Computed values

dissociation of adsorbed CH3CH2OH into adsorbed CH2CH2OH and H on Br-precovered Mo(110) (5.3 Br atoms per nm²), 1.12 nm² surface supercell | harmonic transition-state theory on rev-vdW-DF2 (remark: this method missed its lab check on clean surfaces' barriers; the layer rearranges into a higher form than its reference, and a lower one may exist) | log10(k1/s⁻¹), forward step, T = 200 °C: 2.5 | log10(k1/s⁻¹), forward step, T = 300 °C: 4.0 | log10(k1/s⁻¹), forward step, T = 400 °C: 5.1 | log10 of the reverse rate constant in s⁻¹ at 300 °C, per site at unit coverages: 4.3
elementary step Ir(CF3C(O)CC(CF3)O)(ads) → Ir(ads) + CF3C(O)CC(CF3)O(ads) on the Ir(211) surface | harmonic transition-state theory on RPBE//rev-vdW-DF2 (remark: the barrier may be too low, as DFT didn't follow the whole path) | log10(k1/s⁻¹), forward step, T = 200 °C: 1.4 | log10(k1/s⁻¹), forward step, T = 300 °C: 3.4 | log10(k1/s⁻¹), forward step, T = 400 °C: 4.9 | log10 of the reverse rate constant in s⁻¹ at 300 °C, per site at unit coverages: 1.7
*SiHF3 → *SiHF2 + *F over W(110) | harmonic transition-state theory on RPBE//rev-vdW-DF2 (remark: it probably has a faster way to split; the saddle is mainly another motion than the bond's breaking; the reactant is unbound in this method, so this means little) | log10(k1/s⁻¹), forward step, T = 200 °C: 5.1 | log10(k1/s⁻¹), forward step, T = 300 °C: 6.3 | log10(k1/s⁻¹), forward step, T = 400 °C: 7.1
reaction Ru(C2H5)Cp(CO)2* + O* → Ru(C2H5)(CO)2* + cyclo[CH(O)CHCHCHCH]* on Ru(10-15) | harmonic transition-state theory on optB88-vdW//rev-vdW-DF2 (remark: the same calculation in rev-vdW-DF2 missed its lab check on barriers; the saddle is only one stage's, and another may be higher; DFT didn't follow the whole path; the saddle is mainly another motion than the bond's breaking) | base-10 logarithm of the per-site forward rate constant in s⁻¹ at 200 °C and unit coverages: -7.5 | base-10 logarithm of the per-site forward rate constant in s⁻¹ at 300 °C and unit coverages: -4.0 | base-10 logarithm of the per-site forward rate constant in s⁻¹ at 400 °C and unit coverages: -1.5 | log10 of the reverse rate constant in s⁻¹ at 300 °C, per site at unit coverages: -8.5
dissociation of adsorbed SiBrCl into SiBr* and Cl* on Si-terminated t-MoSi2(112) (tetragonal) | harmonic transition-state theory on rev-vdW-DF2 (remark: this method missed its lab check on barriers) | log10(k1/s⁻¹), forward step, T = 200 °C: 9.6 | log10(k1/s⁻¹), forward step, T = 300 °C: 10.1 | log10(k1/s⁻¹), forward step, T = 400 °C: 10.4
reaction SiH3I* → SiH2I* + H* on Ru/Si-terminated CsCl-type RuSi(110) | harmonic transition-state theory on r2SCAN+rVV10//rev-vdW-DF2 (remark: the same calculation in rev-vdW-DF2 missed its lab check on barriers; a pose with a barely broken bond is lower; it probably has a faster way to split) | log10(k1/s⁻¹), forward step, T = 200 °C: 9.7 | log10(k1/s⁻¹), forward step, T = 300 °C: 10.3 | log10(k1/s⁻¹), forward step, T = 400 °C: 10.8
CH2CHCHCH(a) → CHCHCHCH(a) + H(a) on TiN(100)-N/Ti | harmonic transition-state theory on optB88-vdW//rev-vdW-DF2 (remark: the same calculation in rev-vdW-DF2 missed its lab check on barriers) | log10(k1/s⁻¹), forward step, T = 200 °C: -2.0 | log10(k1/s⁻¹), forward step, T = 300 °C: 0.5 | log10(k1/s⁻¹), forward step, T = 400 °C: 2.3 | log10 of the reverse rate constant in s⁻¹ at 300 °C, per site at unit coverages: 8.0
WOCl4* + Si* -> WOCl3* + SiCl* step on the Si-terminated tetragonal WSi2(112) slab | harmonic transition-state theory on optB88-vdW//rev-vdW-DF2 (remark: the same calculation in rev-vdW-DF2 missed its lab check on barriers; the saddle has no imaginary mode on a rigid slab; the barrier may be far too high, as the path may not begin at the reactant's lowest pose) | base-10 logarithm of the per-site forward rate constant in s⁻¹ at 200 °C and unit coverages: 6.1 | base-10 logarithm of the per-site forward rate constant in s⁻¹ at 300 °C and unit coverages: 7.1 | base-10 logarithm of the per-site forward rate constant in s⁻¹ at 400 °C and unit coverages: 7.9
decomposition of adsorbed Sc(CH3)Br2 to adsorbed ScBr2 and adsorbed CH3 on Al/Sc-terminated Al3Sc(111) | harmonic transition-state theory on rev-vdW-DF2 (remark: this method missed its lab check on barriers) | log10(k1/s⁻¹), forward step, T = 200 °C: 6.8 | log10(k1/s⁻¹), forward step, T = 300 °C: 7.9 | log10(k1/s⁻¹), forward step, T = 400 °C: 8.6 | log10 of the reverse rate constant in s⁻¹ at 300 °C, per site at unit coverages: 9.4
the reaction AlCl3* → AlCl2* + Cl* on Al/Ni-terminated NiAl(110) precovered with 7.5 Cl per nm², 0.94 nm² cell | harmonic transition-state theory on r2SCAN+rVV10//rev-vdW-DF2 (remark: the same calculation in rev-vdW-DF2 missed its lab check on clean surfaces' barriers; the layer rearranges into a higher form than its reference, and a lower one may exist; an adsorbed state may be short-lived; the barrier may be too high, as the path starts above the reactants' lowest state; the saddle has no imaginary mode on a rigid slab; may be too fast, as any rise to the separated fragments isn't counted) | log10(k1/s⁻¹), forward step, T = 200 °C: 3.5 | log10(k1/s⁻¹), forward step, T = 300 °C: 5.0 | log10(k1/s⁻¹), forward step, T = 400 °C: 6.1
reaction Ti(CH3CH(CH3)O)4* → Ti(CH3CH(CH3)O)3* + CH3CH(CH3)O* on Si-terminated C49-TiSi2(021) (axes a < c < b) | harmonic transition-state theory on r2SCAN+rVV10//rev-vdW-DF2 (remark: the same calculation in rev-vdW-DF2 missed its lab check on barriers) | log10(k1/s⁻¹), forward step, T = 200 °C: 9.2 | log10(k1/s⁻¹), forward step, T = 300 °C: 9.9 | log10(k1/s⁻¹), forward step, T = 400 °C: 10.4 | log10 of the reverse rate constant in s⁻¹ at 300 °C, per site at unit coverages: 1.8 | base-10 logarithm of the reactive sticking coefficient at 300 °C: 0.0
decomposition of adsorbed SiHN(CH3)2 to adsorbed N(CH3)2 and adsorbed SiH on Ni/Si-terminated NiSi(111) | harmonic transition-state theory on optB88-vdW//rev-vdW-DF2 (remark: the same calculation in rev-vdW-DF2 missed its lab check on barriers) | log10(k1/s⁻¹), forward step, T = 200 °C: 11.4 | log10(k1/s⁻¹), forward step, T = 300 °C: 11.8 | log10(k1/s⁻¹), forward step, T = 400 °C: 12.0 | log10 of the reverse rate constant in s⁻¹ at 300 °C, per site at unit coverages: 6.4
*PFO → *PO + *F over Rh(111) | harmonic transition-state theory on RPBE//rev-vdW-DF2 | log10(k1/s⁻¹), forward step, T = 200 °C: 4.7 | log10(k1/s⁻¹), forward step, T = 300 °C: 6.3 | log10(k1/s⁻¹), forward step, T = 400 °C: 7.3 | log10 of the reverse rate constant in s⁻¹ at 300 °C, per site at unit coverages: 8.6
the reaction Al(CH2CHCH2)(CH3)2* → Al(CH2CHCH2)(CH3)* + CH3* on Al/Ir-terminated IrAl(110) | harmonic transition-state theory on r2SCAN+rVV10//rev-vdW-DF2 (remark: the same calculation in rev-vdW-DF2 missed its lab check on barriers; close to its periodic image, so may depend on the cell's size) | log10(k1/s⁻¹), forward step, T = 200 °C: 10.7 | log10(k1/s⁻¹), forward step, T = 300 °C: 11.1 | log10(k1/s⁻¹), forward step, T = 400 °C: 11.5 | log10 of the reverse rate constant in s⁻¹ at 300 °C, per site at unit coverages: 8.4 | base-10 logarithm of the reactive sticking coefficient at 300 °C: 0.0
reaction Hacac* → acac* + H* on Si-terminated CoSi2(111), Hacac: acetylacetone (enol), acac: acetylacetonate | harmonic transition-state theory on rev-vdW-DF2 (remark: this method missed its lab check on barriers) | log10(k1/s⁻¹), forward step, T = 200 °C: 10.2 | log10(k1/s⁻¹), forward step, T = 300 °C: 11.0 | log10(k1/s⁻¹), forward step, T = 400 °C: 11.6 | log10 of the reverse rate constant in s⁻¹ at 300 °C, per site at unit coverages: 4.8 | base-10 logarithm of the reactive sticking coefficient at 300 °C: -0.9
reaction Ni(CH3CH(CH3)NC(CH3)NC(CH3)CH3)(iPr-amd)* → Ni(iPr-amd)* + CH3CH(CH3)NC(CH3)NC(CH3)CH3* on Ni-terminated δ-Ni2Si(100) (axes b < a < c), iPr-amd: N,N'-diisopropylacetamidinate | harmonic transition-state theory on rev-vdW-DF2 (remark: this method missed its lab check on barriers) | log10(k1/s⁻¹), forward step, T = 200 °C: 11.1 | log10(k1/s⁻¹), forward step, T = 300 °C: 11.4 | log10(k1/s⁻¹), forward step, T = 400 °C: 11.7 | log10 of the reverse rate constant in s⁻¹ at 300 °C, per site at unit coverages: 2.4